DFT results

When ZrC2N4 (space group C2/c, #15) is calculated with r2SCAN+rVV10, the magnetic moment per atom is 0.0 μ_B/atom.
When YFe3Si2 (space group P6/mmm) is calculated with r²SCAN, the magnetic moment per atom is 0.0 μ_B/atom.
We ran r2SCAN+U+rVV10 on PbScO(BO3) (space group Pnma, #62) and found that its magnetic moment per atom is 0.0 μ_B/atom.
We ran r²SCAN on FeAl2Ge (space group P2/m) and found that its magnetic moment per atom is 0.0 μ_B/atom.